crystal; case; method; remark; ¹¹⁵In NQCC (C_Q) [MHz]; quadrupolar asymmetry parameter η_Q
a-In-Zn-O (cation ratio In:Zn = 2:1); In atom (bonded to 5 O at 2.12 to 2.18 Å), sample 7, generated by quenching, no defect introduced; r2SCAN; "such values missed their lab check, which had only other elements; a learned potential made the glass"; 290; 0.38